BaZrCl$_6$ (barium zirconium chloride) in R-3, no. 148; DD-r2SCANH with spin-orbit coupling; energy by which the lowest direct gap exceeds the band gap with the DD-r2SCANH functional: 0.13 eV
FO$_5$RbTaV in Cc, no. 9; DD-r2SCANH with spin-orbit coupling; energy by which the lowest direct gap exceeds the band gap with the DD-r2SCANH functional: 0.20 eV
RbCuHfS$_3$ (rubidium copper hafnium sulfide) in Cmcm, no. 63; DD-r2SCANH with spin-orbit coupling; energy by which the lowest direct gap exceeds the band gap with the DD-r2SCANH functional: 0.01 eV
orthorhombic InZn2PSe2 in Imm2; DD-r2SCANH with spin-orbit coupling; energy by which the lowest direct gap exceeds the band gap with the DD-r2SCANH functional: 0.00 eV